Simulation summary

Y3Pd2(10-11) (R-3, no. 148) was studied in r2SCAN+rVV10, where its work function equals 3.30 eV.

Within optB86b-vdW, AcH3 (Fm-3m) is found to have a formation energy per atom of -0.63 eV per atom.

Cs16KCu15Se16 (C2/m, no. 12) was studied in HSEsol, where its net magnetic moment μ equals 0.00 μB/atom.

Within r2SCAN+rVV10, AgZnGaS3(51-2) (Cm, no. 8) is found to have a specific surface energy of 0.63 J/m^2.

Within r2SCAN meta-GGA, Zr2Mo2C3 (R-3m, no. 166) is found to have a mass density of 7.66 g/cm3, an energy above the convex hull of competing phases of 46 meV per atom, a cohesive energy of 7.08 eV per atom and a total density of states (TDOS) at EF of 0.40 per eV per atom.

Within r2SCAN meta-GGA, Ta3Al(110) (Cmcm, no. 63) (remark: on (110), with the saddle 0.53 eV below the gas) is found to have an energy barrier for dissociating gaseous NH3 on the surface (r²SCAN) of 0.00 eV.

monoclinic WO2 (P21/c) was studied in r2SCAN+U (remark: the magnetic order is undecided), where its max. atomic moment equals 0.70 Bohr magnetons and its Js equals 0.00 T.

Within r2SCAN meta-GGA, the (20-21) surface of CaZn2N2 (P-3m1) is found to have a specific surface energy of 1.10 J/m^2.

Within RPA, on RPBE's structures, Ti4ON(010) (Cmmm, no. 65) (sites: 2) is found to have a CO adsorption energy (RPA) of -2.28 eV.

Within r2SCAN+U, BaMn23F48 (P1, no. 1) is found to have a bulk modulus B0 of 69 GPa.

Within r2SCAN meta-GGA, X2-LSO (C2/c, no. 15) is found to have an E_f(V_O) at the surface of 5.91 eV.

Gd2CoGe2 (C2/m, no. 12) was studied in r2SCAN meta-GGA, where its mass density equals 8.44 g/cm3, its energy above the convex hull of competing phases equals 2 meV per atom, its cohesive energy equals 4.84 eV per atom and its total density of states (TDOS) at EF equals 0.42 per eV per atom.

SmCu2Si2 (I4/mmm, no. 139) was studied in r2SCAN meta-GGA, where its bulk modulus B0 equals 123 GPa.

Within the study of a defect (r2SCAN, against HSE06's band edges), Mo on Mg's site in Mg3CdS4 (P-43m) is found to have a formation energy of the defect with the Fermi level at mid-gap, under growth conditions that favour it of 2.14 eV.

The (100) surface of NdTe (Fm-3m) was studied in r2SCAN meta-GGA (remark: on (100), next to Nd), where its energy barrier for dissociating gaseous H2O on the surface (r²SCAN) equals 0.64 eV, its DFT-r2SCAN reaction barrier for H2O dissociation from the adsorbed molecular precursor equals 1.33 eV and its TS energy for H2O bond scission calculated with the r2SCAN meta-GGA equals 0.637 eV.

The (11-20) surface of ThNiAl (P-62m) (no spin) was studied in r2SCAN meta-GGA, where its specific surface energy equals 1.53 J/m^2.

Within the study of a defect (r2SCAN+rVV10, against HSE06's band edges), fluorine in an interstitial position (F_i) in Ag2CdSnSe3S (Cm, no. 8) is found to have a formation energy of the defect with the Fermi level at mid-gap, under growth conditions that favour it of 0.71 eV and a ΔEf of the interstitial (EF at mid-gap, μ of the pure element) of -2.42 eV.

Within r2SCAN+rVV10, MgV2Ru3 (P4/mmm, no. 123) is found to have a bulk modulus B0 of 201 GPa.

Mg8Hg4Zn4TeS15 (Cm, no. 8) was studied in r2SCANh, where its calculated bandgap energy equals 2.29 eV.

Within r2SCAN meta-GGA, the (103) surface of Rh2InGa (P4/mmm) is found to have a specific surface energy of 1.42 J/m^2.

Within DFT (PBEsol), Zn26GaS27 (F-43m, no. 216) is found to have a mass density of 4.18 g/cm3, an energy above the convex hull of competing phases of 25 meV per atom and a total density of states (TDOS) at EF of 0.09 per eV per atom.

ilmenite-type zinc metagermanate(0001) (R-3, no. 148) was studied in the study of adsorption in HSE06 (starting from r2SCAN's structures), where its E_ads of H2O (HSE06) equals -0.65 eV, its E_ads of NH3 (HSE06) equals -0.74 eV and its H2O adsorption energy minus NH3 adsorption energy with the HSE06 hybrid functional equals 0.08 eV.

Boron in an interstitial position (B_i) in CuGe12Si16P3 (P1, no. 1) was studied in r2SCAN meta-GGA, where its excess volume of the cell with one added B atom over the pristine cell equals 11.6 Å^3 and its net spin moment change of the simulation cell after inserting one boron atom equals 0.00 Bohr magnetons.

Within DFT (PBEsol), Hf15CuGe16 (Cm, no. 8) is found to have a mass density of 11.37 g/cm3, an energy above the convex hull of competing phases of 62 meV per atom and a total density of states (TDOS) at EF of 0.39 per eV per atom.